First-principles data

| Compound | Symmetry | Method | Result |
|---|---|---|---|
| Hg2BrF2 | P-1 | r²SCAN+rVV10 | electron density-of-states effective mass 1.4 mₑ; effective density of states at the conduction band edge at room temperature 4.2e+19 cm^-3; gap to the next-higher conduction band 1.36 eV; hole mass 1.7 mₑ; hole DOS mass mdh 3.7 mₑ; Nv at room temperature 1.8e+20 cm^-3 |
| NaEuPS₄ | P2₁/m, monoclinic | r2SCAN meta-GGA | electron density-of-states effective mass 1.3 mₑ; effective density of states at the conduction band edge at room temperature 3.5e+19 cm^-3; separation between the lowest conduction band and the next one of the same spin 0.40 eV; exchange splitting between the conduction band minima of the two spin channels 0.00 eV; hole DOS mass mdh 20 mₑ; Nv at room temperature 2.2e+21 cm^-3 |